With r²SCAN, we obtain for Re2Ni2BeSi (Cmcm) a heat of formation of -0.39 eV atom⁻¹.
With r²SCAN, we obtain for KCrSe (P4/nmm) a largest atomic magnetic moment of 3.85 Bohr magnetons, a μ_0M of 0.00 T, a magnitude of the spin polarisation P at the Fermi energy of 0.0 % and a min(E_non-FM) − E_FM of -388 meV per magnetic atom.
Calculations on KH3 (Cmcm) with GGA-PBE yield a net magnetization of 0.00 μB/atom.
With r2SCAN+rVV10, we obtain for TlHg2ScF6 (Pmmm) a calculated density of 7.41 g/cc, an E_compound − E_competing phases of 51 meV per atom and a cohesive energy of 3.95 eV atom⁻¹.